{"compound": "SrPdP", "space_group": "P63/mmc", "system": "(11-20) surface, 8.2 Å film", "method": "TM", "D(E) averaged from about 0.2 eV below to about 0.2 eV above EF [states/eV per atom]": 0.655}
{"compound": "(112̄0) YHfP₂ surface", "space_group": "R3̄m", "system": "3.8-Å-thick slab", "method": "HISS+SOC", "remark": "doubtful", "D(E) averaged from about 0.2 eV below to about 0.2 eV above EF [states/eV per atom]": 0.383}
{"compound": "Ti4CN3", "space_group": "P2/c", "system": "(010) surface, 12.0 Å film", "method": "HSEsol", "D(E) averaged from about 0.2 eV below to about 0.2 eV above EF [states/eV per atom]": 0.274}
{"compound": "Y₃NiAl₃Ge₂", "space_group": "P6̄2m", "method": "r2SCAN+rVV10", "D(E) averaged from about 0.2 eV below to about 0.2 eV above EF [states/eV per atom]": 0.469}
{"compound": "Pd₂Ge", "space_group": "I4/mmm", "method": "r²SCAN", "D(E) averaged from about 0.2 eV below to about 0.2 eV above EF [states/eV per atom]": 0.315, "⟨vF⟩ [10⁵ m/s]": 8.877}
{"compound": "LiCrSe₂", "system": "(112̄0) slab, ~7 Å thick ({110} of the parent cubic lattice), outermost Li replaced by K", "method": "PBEsol", "D(E) averaged from about 0.2 eV below to about 0.2 eV above EF [states/eV per atom]": 0.345, "spin polarization ratio near the Fermi energy [%]": 98.36, "largest local magnetic moment (spin contribution) [μ_B]": 3.071}
{"compound": "(1 1 0) W₂MoCo₃ surface", "space_group": "Pmm2", "system": "6.4-Å-thick slab", "method": "HSE06", "D(E) averaged from about 0.2 eV below to about 0.2 eV above EF [states/eV per atom]": 0.614}
{"compound": "TaPtS₂Se₂", "space_group": "Cm", "system": "2D form, 1L", "method": "rVV10", "D(E) averaged from about 0.2 eV below to about 0.2 eV above EF [states/eV per atom]": 0.694}